Crystal & Symmetry & Case & Functional & Remark & Result \\
\hline
HfWSi & #62 & crystal structure from r2SCAN, cell edges b, a, c in order of increasing length & r2SCAN + Boltzmann transport with a constant mean free path & this method missed its lab check; a component's sign depends on the scattering that is assumed; the bands' parts of the mean Hall coefficient nearly cancel, so unequal scattering could change even its sign & ordinary weak-field Hall coefficient at 295 K (negative if electron-like) (field along a) -0.502 ×10⁻¹⁰ m³/C; ordinary weak-field Hall coefficient at 295 K (negative if electron-like) (field along b) -3.40 ×10⁻¹⁰ m³/C; ordinary weak-field Hall coefficient at 295 K (negative if electron-like) (field along c) -0.609 ×10⁻¹⁰ m³/C; ordinary weak-field Hall coefficient at 295 K (negative if electron-like) (averaged over directions) -1.50 ×10⁻¹⁰ m³/C \\
TiIrSi & Pnma & r2SCAN structure, axes b < a < c & PBEsol + Boltzmann transport with a constant relaxation time & the same calculation in r2SCAN missed its lab check on Hall coefficients for a constant mean free path; a component's sign depends on the scattering that is assumed & ordinary weak-field Hall coefficient at 295 K (negative if electron-like) (field along a) -1.12 ×10⁻¹⁰ m³/C; ordinary weak-field Hall coefficient at 295 K (negative if electron-like) (field along b) -0.573 ×10⁻¹⁰ m³/C; ordinary weak-field Hall coefficient at 295 K (negative if electron-like) (field along c) -0.915 ×10⁻¹⁰ m³/C; ordinary weak-field Hall coefficient at 295 K (negative if electron-like) (averaged over directions) -0.870 ×10⁻¹⁰ m³/C \\
Li2Ta3N5 & #12 & relaxed using the r2SCAN functional, b the shortest axis and a the longest & HSE06 + Boltzmann transport with a constant mean free path & the same calculation in r2SCAN missed its lab check; so anisotropic that a polycrystal's value can lie far from the mean & ordinary weak-field Hall coefficient at 295 K (negative if electron-like) (averaged over directions) -5.20 ×10⁻¹⁰ m³/C \\
LaCu2Si2 & I4/mmm & r2SCAN structure & r2SCAN + Boltzmann transport with a constant relaxation time & this method missed its lab check on Hall coefficients for a constant mean free path & ordinary weak-field Hall coefficient at 295 K (negative if electron-like) (field along a) 3.18 ×10⁻¹⁰ m³/C; ordinary weak-field Hall coefficient at 295 K (negative if electron-like) (field along c) 1.08 ×10⁻¹⁰ m³/C; ordinary weak-field Hall coefficient at 295 K (negative if electron-like) (averaged over directions) 2.48 ×10⁻¹⁰ m³/C \\
YPdZn & #189 & structure optimized with r2SCAN & LAK + Boltzmann transport with a constant relaxation time & the same calculation in r2SCAN missed its lab check on Hall coefficients for a constant mean free path; a component's sign depends on the scattering that is assumed; so anisotropic that a polycrystal's value can lie far from the mean & ordinary weak-field Hall coefficient at 295 K (negative if electron-like) (field along a) -1.68 ×10⁻¹⁰ m³/C; ordinary weak-field Hall coefficient at 295 K (negative if electron-like) (field along c) -7.69 ×10⁻¹⁰ m³/C; ordinary weak-field Hall coefficient at 295 K (negative if electron-like) (averaged over directions) -3.68 ×10⁻¹⁰ m³/C \\
Li2Si & R-3m & r2SCAN structure & HSE06 + Boltzmann transport with a constant mean free path & the same calculation in r2SCAN missed its lab check; so anisotropic that a polycrystal's value can lie far from the mean & ordinary weak-field Hall coefficient at 295 K (negative if electron-like) (field along a) -4.07 ×10⁻¹⁰ m³/C; ordinary weak-field Hall coefficient at 295 K (negative if electron-like) (field along c) -1.97 ×10⁻¹⁰ m³/C; ordinary weak-field Hall coefficient at 295 K (negative if electron-like) (averaged over directions) -3.37 ×10⁻¹⁰ m³/C \\
KAu5 & #191 & structure optimized with r2SCAN & LAK + Boltzmann transport with a constant mean free path & the same calculation in r2SCAN missed its lab check & ordinary weak-field Hall coefficient at 295 K (negative if electron-like) (field along a) -2.06 ×10⁻¹⁰ m³/C; ordinary weak-field Hall coefficient at 295 K (negative if electron-like) (field along c) -4.05 ×10⁻¹⁰ m³/C; ordinary weak-field Hall coefficient at 295 K (negative if electron-like) (averaged over directions) -2.72 ×10⁻¹⁰ m³/C \\
Pd2B & Pnnm & r2SCAN structure, axes c < a < b & HSE06 + Boltzmann transport with a constant mean free path & the same calculation in r2SCAN missed its lab check; so anisotropic that a polycrystal's value can lie far from the mean & ordinary weak-field Hall coefficient at 295 K (negative if electron-like) (field along a) 2.34 ×10⁻¹⁰ m³/C; ordinary weak-field Hall coefficient at 295 K (negative if electron-like) (field along b) -0.130 ×10⁻¹⁰ m³/C; ordinary weak-field Hall coefficient at 295 K (negative if electron-like) (field along c) 0.808 ×10⁻¹⁰ m³/C; ordinary weak-field Hall coefficient at 295 K (negative if electron-like) (averaged over directions) 1.00 ×10⁻¹⁰ m³/C \\
Li3Zn2Sn4 & #194 & structure optimized with r2SCAN & HSE06 + Boltzmann transport with a constant relaxation time & the same calculation in r2SCAN missed its lab check on Hall coefficients for a constant mean free path & ordinary weak-field Hall coefficient at 295 K (negative if electron-like) (field along a) 16.6 ×10⁻¹⁰ m³/C; ordinary weak-field Hall coefficient at 295 K (negative if electron-like) (field along c) 13.9 ×10⁻¹⁰ m³/C; ordinary weak-field Hall coefficient at 295 K (negative if electron-like) (averaged over directions) 15.7 ×10⁻¹⁰ m³/C \\
ZrPdSb & #62 & crystal structure from r2SCAN, cell edges b, a, c in order of increasing length & HSE06 + Boltzmann transport with a constant mean free path & the same calculation in r2SCAN missed its lab check & ordinary weak-field Hall coefficient at 295 K (negative if electron-like) (field along a) 12.8 ×10⁻¹⁰ m³/C; ordinary weak-field Hall coefficient at 295 K (negative if electron-like) (field along b) 7.30 ×10⁻¹⁰ m³/C; ordinary weak-field Hall coefficient at 295 K (negative if electron-like) (field along c) 8.08 ×10⁻¹⁰ m³/C; ordinary weak-field Hall coefficient at 295 K (negative if electron-like) (averaged over directions) 9.38 ×10⁻¹⁰ m³/C \\
L21 Au2ScAl & - & structure optimized with r2SCAN & r2SCAN+SOC + Boltzmann transport with a constant mean free path & the same calculation in r2SCAN missed its lab check & ordinary weak-field Hall coefficient at 295 K (negative if electron-like) 0.577 ×10⁻¹⁰ m³/C \\
Sn4P3 & #166 & structure optimized with r2SCAN & LAK + Boltzmann transport with a constant mean free path & the same calculation in r2SCAN missed its lab check; the mean Hall coefficient's sign depends on the scattering that is assumed & ordinary weak-field Hall coefficient at 295 K (negative if electron-like) (field along a) 2.32 ×10⁻¹⁰ m³/C; ordinary weak-field Hall coefficient at 295 K (negative if electron-like) (field along c) 3.70 ×10⁻¹⁰ m³/C; ordinary weak-field Hall coefficient at 295 K (negative if electron-like) (averaged over directions) 2.78 ×10⁻¹⁰ m³/C \\
LuAuAl & #189 & structure optimized with r2SCAN & r2SCAN + Boltzmann transport with a constant relaxation time & this method missed its lab check on Hall coefficients for a constant mean free path; so anisotropic that a polycrystal's value can lie far from the mean & ordinary weak-field Hall coefficient at 295 K (negative if electron-like) (field along a) 3.76 ×10⁻¹⁰ m³/C; ordinary weak-field Hall coefficient at 295 K (negative if electron-like) (field along c) 12.5 ×10⁻¹⁰ m³/C; ordinary weak-field Hall coefficient at 295 K (negative if electron-like) (averaged over directions) 6.67 ×10⁻¹⁰ m³/C \\
PbTa3S6 & P63/mcm & r2SCAN structure & HSE06 + Boltzmann transport with a constant mean free path & the same calculation in r2SCAN missed its lab check; so anisotropic that a polycrystal's value can lie far from the mean & ordinary weak-field Hall coefficient at 295 K (negative if electron-like) (field along a) 9.19 ×10⁻¹⁰ m³/C; ordinary weak-field Hall coefficient at 295 K (negative if electron-like) (field along c) 16.3 ×10⁻¹⁰ m³/C; ordinary weak-field Hall coefficient at 295 K (negative if electron-like) (averaged over directions) 11.5 ×10⁻¹⁰ m³/C \\
La2BiN & P4/nmm & r2SCAN structure & PBEsol + Boltzmann transport with a constant relaxation time & the same calculation in r2SCAN missed its lab check on Hall coefficients for a constant mean free path; without dispersion, so weakly bound layers or chains may lie too far apart; it has a gap, or nearly one, in some functional, so may be no metal & ordinary weak-field Hall coefficient at 295 K (negative if electron-like) (field along a) 62.0 ×10⁻¹⁰ m³/C; ordinary weak-field Hall coefficient at 295 K (negative if electron-like) (field along c) -290 ×10⁻¹⁰ m³/C; ordinary weak-field Hall coefficient at 295 K (negative if electron-like) (averaged over directions) -55.2 ×10⁻¹⁰ m³/C \\
YPd2Al & #194 & structure optimized with r2SCAN & LAK + Boltzmann transport with a constant relaxation time & the same calculation in r2SCAN missed its lab check on Hall coefficients for a constant mean free path; the mean Hall coefficient's sign depends on the scattering that is assumed & ordinary weak-field Hall coefficient at 295 K (negative if electron-like) (field along a) 0.354 ×10⁻¹⁰ m³/C; ordinary weak-field Hall coefficient at 295 K (negative if electron-like) (field along c) 0.357 ×10⁻¹⁰ m³/C; ordinary weak-field Hall coefficient at 295 K (negative if electron-like) (averaged over directions) 0.355 ×10⁻¹⁰ m³/C \\
LuCoGe2 & Cmcm & r2SCAN structure, axes a < c < b & LAK + Boltzmann transport with a constant mean free path & the same calculation in r2SCAN missed its lab check; so anisotropic that a polycrystal's value can lie far from the mean & ordinary weak-field Hall coefficient at 295 K (negative if electron-like) (field along a) 2.75 ×10⁻¹⁰ m³/C; ordinary weak-field Hall coefficient at 295 K (negative if electron-like) (field along b) 0.320 ×10⁻¹⁰ m³/C; ordinary weak-field Hall coefficient at 295 K (negative if electron-like) (field along c) 1.82 ×10⁻¹⁰ m³/C; ordinary weak-field Hall coefficient at 295 K (negative if electron-like) (averaged over directions) 1.63 ×10⁻¹⁰ m³/C \\
ZrPtGa & #190 & structure optimized with r2SCAN & LAK + Boltzmann transport with a constant mean free path & the same calculation in r2SCAN missed its lab check; so anisotropic that a polycrystal's value can lie far from the mean & ordinary weak-field Hall coefficient at 295 K (negative if electron-like) (field along a) -8.70 ×10⁻¹⁰ m³/C; ordinary weak-field Hall coefficient at 295 K (negative if electron-like) (field along c) -15.5 ×10⁻¹⁰ m³/C; ordinary weak-field Hall coefficient at 295 K (negative if electron-like) (averaged over directions) -11.0 ×10⁻¹⁰ m³/C \\
Re3N & #187 & - & RPBE + Boltzmann transport with electron-phonon scattering & the same calculation in r2SCAN missed its lab check on Hall coefficients for a constant mean free path & ordinary weak-field Hall coefficient at 295 K (negative if electron-like) (field along a) 0.289 ×10⁻¹⁰ m³/C; ordinary weak-field Hall coefficient at 295 K (negative if electron-like) (field along c) -1.57 ×10⁻¹⁰ m³/C; ordinary weak-field Hall coefficient at 295 K (negative if electron-like) (averaged over directions) -0.332 ×10⁻¹⁰ m³/C; phonon-limited Hall mobility at 295 K (from the means over directions) 2.2 cm²/(V s) \\
LaAuSb2 & #129 & structure optimized with r2SCAN & HSE06 + Boltzmann transport with a constant relaxation time & the same calculation in r2SCAN missed its lab check on Hall coefficients for a constant mean free path; without dispersion, so weakly bound layers or chains may lie too far apart; the mean Hall coefficient's sign depends on the scattering that is assumed; so anisotropic that a polycrystal's value can lie far from the mean & ordinary weak-field Hall coefficient at 295 K (negative if electron-like) (field along a) -12.4 ×10⁻¹⁰ m³/C; ordinary weak-field Hall coefficient at 295 K (negative if electron-like) (field along c) 0.873 ×10⁻¹⁰ m³/C; ordinary weak-field Hall coefficient at 295 K (negative if electron-like) (averaged over directions) -7.98 ×10⁻¹⁰ m³/C \\
CaPtAl & #62 & crystal structure from r2SCAN, cell edges b, a, c in order of increasing length & r2SCAN+SOC + Boltzmann transport with a constant relaxation time & the same calculation in r2SCAN missed its lab check on Hall coefficients for a constant mean free path; the mean Hall coefficient's sign depends on the scattering that is assumed; so anisotropic that a polycrystal's value can lie far from the mean & ordinary weak-field Hall coefficient at 295 K (negative if electron-like) (field along a) 4.50 ×10⁻¹⁰ m³/C; ordinary weak-field Hall coefficient at 295 K (negative if electron-like) (field along b) -7.74 ×10⁻¹⁰ m³/C; ordinary weak-field Hall coefficient at 295 K (negative if electron-like) (field along c) 2.53 ×10⁻¹⁰ m³/C; ordinary weak-field Hall coefficient at 295 K (negative if electron-like) (averaged over directions) -0.236 ×10⁻¹⁰ m³/C \\
CsCl-type LaIn & #221 & structure optimized with r2SCAN & r2SCAN + Boltzmann transport with a constant relaxation time & this method missed its lab check on Hall coefficients for a constant mean free path; the lattice has imaginary phonons at 295 K in one or more functionals; the mean Hall coefficient's sign depends on the scattering that is assumed & ordinary weak-field Hall coefficient at 295 K (negative if electron-like) -11.6 ×10⁻¹⁰ m³/C \\
Ca3Au4 & #148 & structure optimized with r2SCAN & r2SCAN+SOC + Boltzmann transport with a constant mean free path & the same calculation in r2SCAN missed its lab check & ordinary weak-field Hall coefficient at 295 K (negative if electron-like) (field along a) -1.42 ×10⁻¹⁰ m³/C; ordinary weak-field Hall coefficient at 295 K (negative if electron-like) (field along c) -2.71 ×10⁻¹⁰ m³/C; ordinary weak-field Hall coefficient at 295 K (negative if electron-like) (averaged over directions) -1.85 ×10⁻¹⁰ m³/C \\
CaZnGe & #194 & structure optimized with r2SCAN & LAK + Boltzmann transport with a constant mean free path & the same calculation in r2SCAN missed its lab check; its Fermi surface is small, so slight doping could change this greatly; the mean Hall coefficient's sign depends on the scattering that is assumed & ordinary weak-field Hall coefficient at 295 K (negative if electron-like) (field along a) -130 ×10⁻¹⁰ m³/C; ordinary weak-field Hall coefficient at 295 K (negative if electron-like) (field along c) 123 ×10⁻¹⁰ m³/C; ordinary weak-field Hall coefficient at 295 K (negative if electron-like) (averaged over directions) -45.8 ×10⁻¹⁰ m³/C \\